Computed values

With r2SCAN+rVV10, we obtain for the Pt(111)/w-Al0.67Sc0.33N(0001)/Pt(111) capacitor in short circuit (8 cation planes thick, ordered alloy with zigzag chains of the rarer cation, fcc Pt strained to fit the film, abrupt single-domain model, with Nb in place of the metal of the electrode's first plane at its top interface, polarized toward the top interface, planes counted from the interface that the polarization points away from) (remark: not checked against measurements; an electrode reconstructed) a density of states at the Fermi level in cation plane 1 of 0.021 per eV per cation, a density of states at the Fermi level in cation plane 2 of 0.0031 per eV per cation, a density of states at the Fermi level in cation plane 3 of 0.00034 per eV per cation, a density of states at the Fermi level in cation plane 4 of 7.3e-05 per eV per cation, a density of states at the Fermi level in cation plane 5 of 0.00018 per eV per cation and a density of states at the Fermi level in cation plane 6 of 0.00069 per eV per cation.